DFT results

CCSD(T)//ωB97X-D3(BJ) gives the gas-phase dissociative electron attachment e⁻ + acnac → CH3C(O)CHC(CH3)N⁻ + CH3 (parent molecule: the neutral radical of the 4-methylamino-3-penten-2-onato ligand) (remark: not checked against measurements) a thermochemical threshold energy at 0 K of 0.76 eV.
ωB97M-V without VV10//ωB97X-D3(BJ) gives gaseous AlF2Cl (name: chlorodifluoroaluminium) a dipole moment of 0.51 D.
r2SCAN meta-GGA predicts that Mo on Hf's site in monoclinic HfO2 (P21/c) (charge +2) has a displacement of Mo from the lattice site of 0.06 Å.
r2SCAN meta-GGA predicts that Al vacancy in Al3Zr (I4/mmm) (site of multiplicity 4 and symmetry 4mm, D023 structure) has a relaxation volume (128-site supercell) of -1.9 Å³.
a mean-field microkinetic model on RPBE//rev-vdW-DF2 (worse than guessing on published processes) gives thermal ALD of Ir on Ir(111) from Ir(EtCp)(CO)2, then chd (doses: 10 Pa for 2 s then 100 Pa for 10 s, with 5 s purges, chd: 1,3-cyclohexadiene) (remark: this model missed its lab check; the precursor already loosens a ligand as it lands; the model has no sink for the precursor's carbon, so any that stays limits growth; unlimited, CVD-like growth from an endless supply of gas, with solid C favoured) a net Ir growth per cycle (400 °C) of 4.7 atoms/nm².
r²SCAN on r²SCAN+rVV10 geometries predicts that a surface O atom (bonded to 4 Y; 1.6 Å below the surface's top heavy atom; one of 12 alike) of bare bixbyite Y2O3(111) has a Bader charge of O (ground state) of -1.47 e, a Bader charge of O (with the core hole, counting its charge) of -0.88 e and a range of the initial-state O 1s shifts over the like atoms (highest less lowest) of 0.38 eV.
B2GP-PLYP-D3(BJ)//ωB97X-D3(BJ) gives the gas-phase dissociation Ni(EtCp)2 → Ni(EtCp) + EtCp (remark: not checked against measurements) a bond dissociation energy at 0 K of 3.09 eV.
ωB97X-D3(BJ) gives the gas-phase reaction Si(CH3)3(N(CH3)2) + SiH(OSiH3)3 → SiH(CH3)3 + Si(OSiH3)3(N(CH3)2) (second reactant: a molecular model of a hydride; surface modeled: silica) an activation entropy at 298 K and 1 bar (from separated reactants, singlet path) of -239.9 J/(mol K) and a zero-point contribution to the activation enthalpy (from separated reactants, singlet path) of 11.0 kJ/mol.